Simulation summary

We ran r2SCAN on Zn₄Si₃GeO₁₂ in Cm and found that its electron effective mass is 0.42 m₀.

We ran HSEsol on a neutral Al-on-Co antisite (site 1 of 3) in Al₇Ni₂Co₅ in P1̄ (28-atom cell) and found that its electronic density of states near the Fermi level (within about 0.4 eV) is 0.212 states/eV per atom, its spin polarization near the Fermi level is 9.07 %, its total spin magnetic moment of the cell is 8.704 Bohr magnetons and its maximum site-projected spin moment is 1.248 Bohr magnetons.